Task: estimate the DFT (r2SCAN) result for a Zn atom (bonded to 5 O; 2.71 Å from the defect) at interstitial H (charge -1; as H on metal; nearest metals Zn at 1.7 Å, Ga at 1.8 Å, Zn at 2.7 Å, Ga at 2.9 Å and Zn at 3.0 Å) in a-InGaZnO$_{4}$ (remark: not checked against measurements; a learned potential made the glass; usually not the lowest form at this charge; without the cell's charged background, about 0.2 eV higher per unit of positive charge; with the core hole its sign may differ).
Answer: initial-state Zn 1s core-level shift (CLS) from the mean Zn binding energy in the defect-free film -0.15 eV and Zn 1s binding energy shift in the initial-state approximation, relative to the same atom without the defect 0.00 eV